Simulation summary

DFT-r2SCAN run on SnTa4GeC2 (P-6m2) finished: Ge 4s electron count per atom (filled states) = 1.4, germanium 4s band centre (filled states only, Fermi level at zero) = -9.31 eV, Ge 4p electron count per atom (filled states) = 2.9, germanium 4p band centre (filled states only, Fermi level at zero) = -3.52 eV, C 2p electron count per atom (filled states) = 3.3, carbon 2p band centre (filled states only, Fermi level at zero) = -5.32 eV
r2SCAN+rVV10 run on ZnBaOTe (Cmcm) finished: Ba 5p electron count per atom (filled states) = 5.9, VBM-referenced center of mass of the occupied Ba 5p partial DOS = -12.98 eV, Zn 3d electron count per atom (filled states) = 9.9, VBM-referenced center of mass of the occupied Zn 3d partial DOS = -6.66 eV, O 2p electron count per atom (filled states) = 5.4, VBM-referenced center of mass of the occupied O 2p partial DOS = -3.05 eV